Simulation summary

r²SCAN+rVV10 gives the reaction MoO2Br2 → MoO2Br* + Br* at a full inhibitor layer of aniline (bound by aniline → C6H6N* + ½ H2; 2.7 per nm²), less one molecule per cell, on bare W(110) (1.48 nm² cell) a reacting Mo-Br distance at the transition state of 3.04 Å, a reacting Mo-W distance at the transition state of 3.01 Å and a reacting Br-W distance at the transition state of 3.52 Å. HSE06-D3(BJ)//r²SCAN+rVV10 predicts that H2 adsorbed on a full inhibitor layer of (dimethylamino)dimethyl(octyl)silane (bound by SiMe2(nOct)(NMe2) + H* → SiC10H23* + C2H7N; 2.8 per nm²) on a-SiO₂ with an OH site density of 4.1 sites/nm² (surface cell area 1.45 nm²) (remark: r2SCAN+rVV10 missed its lab check on layers' densities and losses; one patch of a glass that a learned potential made; the reference surface relaxed to a lower form; the slab has a lower form) has an energy change on adsorption of the intact molecule (negative if bound) of -0.03 eV. transition-state theory on r²SCAN+rVV10 predicts that bis(cyclopentadienyl)dimethylhafnium adsorbed on a full inhibitor layer of acetylacetone (enol) (bound by Hacac → C5H7O2* + ½ H2; 2.5 per nm²), less one molecule per cell, on bare Ru(0001) slab (1.57 nm² surface unit cell, gas-phase pressure of 10 Pa) (remark: not checked against measurements; with estimated vibrations) has a log10 of the equilibrium fractional coverage of the molecular (non-dissociated) precursor state at 250 °C, ignoring its reactions of -3.2. r²SCAN+rVV10 predicts that the reaction O-[C3H9Si]* + Hf(NMe2)4 → O-Hf(NMe2)3* + [C3H9Si]NMe2 (Hf(NMe2)4 = tetrakis(dimethylamido)hafnium) at a full inhibitor layer of (dimethylamino)trimethylsilane (bound by SiMe3(NMe2) + H* → SiC3H9* + C2H7N; 3.1 per nm²) on OH-terminated monoclinic HfO₂(-111) (2.3 terminal and 2.3 bridging OH nm⁻²) (surface cell area 1.31 nm²) (remark: not checked against measurements; from a constrained structure, not a true saddle) has a transition-state level, with the zero of energy at the separated reactants of 2.70 eV and an E_TS − E_IS, with the adsorbed state as initial state (IS) of 3.36 eV. transition-state theory on optB88-vdW//r²SCAN+rVV10 gives the reaction Ru(chd)(CO)3 → Ru(CO)3* + chd* (Ru(chd)(CO)3 = tricarbonyl(1,3-cyclohexadiene)ruthenium) at a full inhibitor layer of pyridine (bound by pyridine → C5H4N* + ½ H2; 4.7 per nm²), less one molecule per cell, on bare Cu(111) (1.48 nm² cell, gas at 10 Pa) (remark: not checked against measurements; from a constrained structure, not a true saddle; the inhibitors move aside, over an unknown barrier; with estimated vibrations) an Arrhenius E_a of the reaction from the adsorbed state at 250 °C of 2.86 eV, a log k (base 10, k in s⁻¹) for the surface reaction from the adsorbed state at 250 °C of -13.5, a log10 of the rate constant of the reverse reaction in s⁻¹ at 250 °C of -13.2 and a lg of the reactive collision probability at the surface at 250 °C of -24.4. optB88-vdW//r²SCAN+rVV10 gives the reaction [C6H5O]* + MoCl5 → Cl* + [C6H5O]MoCl4 at a full inhibitor layer of phenol (bound by phenol → C6H5O* + ½ H2; 5.6 per nm²) on bare TiN(100) surface (surface cell area 1.78 nm²) (remark: not checked against measurements; from a constrained structure, not a true saddle) a transition-state level, with the zero of energy at the separated reactants of 5.12 eV. HSE06-D3(BJ)//r²SCAN+rVV10 gives bis(cyclopentadienyl)dihydridomolybdenum adsorbed on a full inhibitor layer of acetic acid (bound by AcOH + NH2* → C2H3O2* + NH3; 4.3 per nm²), less one molecule per cell, on non-crystalline Si₃N₄ with 4.3 surface NH₂ and 4.3 surface NH per square nanometer (surface cell area 1.16 nm²) (remark: not checked against measurements; one patch of a glass that a learned potential made; the slab has a lower form) an energy change on adsorption of the intact molecule (negative if bound) of -0.91 eV. RPBE//r²SCAN+rVV10 predicts that the reaction Ru(EtCp)2 → C14H17Ru* + H* (by C-H scission; Ru(EtCp)2 = bis(ethylcyclopentadienyl)ruthenium) on bare NiAl(110) surface (surface cell area 0.92 nm²) (remark: not checked against measurements) has an adsorbed-product state energy with respect to the isolated reactants of 1.29 eV.